First-principles data

* Lu2Sc2AsP3 (I4/mmm): PBE density of states within about 0.4 eV of the Fermi energy 0.132 states/eV per atom, ΔH_mix relative to LuScP2 (P4/mmm) and LuScAs2 (P4/mmm) 1.381 meV/atom
* Ni2Co2Zr3Si5 (Pmm2, #25), Mn_{Co} (next to 6 Si and 2 Zr), x_Mn = 25%: PBE density of states within about 0.4 eV of the Fermi energy 0.389 states/eV per atom
* Ni7Si4 (P-6m2, #187), Zn_{Ni} (next to 3 Si), on 1 of 21 sublattice sites: PBEsol density of states within about 0.4 eV of the Fermi energy 0.468 states/eV per atom
* hcp strontium (P6_3/mmc, #194): PBEsol (remark: doubtful) density of states within about 0.4 eV of the Fermi energy 1.393 states/eV per atom
* PtCuAl4 (I422), Si substituting for Al, 1 in 16: PBEsol density of states within about 0.4 eV of the Fermi energy 0.348 states/eV per atom
* A15 V3Ge (Pm-3n, #223): LDA (remark: doubtful: the average over energy may be far from the value at the Fermi level itself, and can even change the other way) density of states within about 0.4 eV of the Fermi energy 1.146 states/eV per atom
* SnRuBa2O6 (Fm-3m, #225): PBE (remark: doubtful) density of states within about 0.4 eV of the Fermi energy 0.372 states/eV per atom, spin polarisation of the electronic states near the Fermi level -69.79 %
* Zr2SeTe3 (P3m1, #156): r2SCAN density of states within about 0.4 eV of the Fermi energy 0.290 states/eV per atom
* Sn4Pt (C2/c, #15), O_{i}^{0}, 30-atom simulation cell: LAK density of states within about 0.4 eV of the Fermi energy 0.264 states/eV per atom
* Co2CaO4 (Cmcm, #63), H_{O} (next to 4 Co), on 1 of 24 sublattice sites: LDA density of states within about 0.4 eV of the Fermi energy 0.620 states/eV per atom
* Pt3Si2 (Cmcm, #63): PW91 density of states within about 0.4 eV of the Fermi energy 0.323 states/eV per atom
* PtNi3Al4 (P4/mmm): SCAN density of states within about 0.4 eV of the Fermi energy 0.400 states/eV per atom